Tb5Ge3B (P6_3/mcm, #193)
functional: r2SCAN
plasma frequency: 2.21 eV
square root of the mean-square Fermi velocity: 2.42 ×10⁵ m/s
figure of merit ρ0λ: 26.3 ×10⁻¹⁶ Ω m²
minimum plasma energy ħω_p: 1.60 eV
Drude plasma energy (maximum over directions): 3.09 eV
figure of merit ρλ along the optimal transport axis: 13.7 ×10⁻¹⁶ Ω m²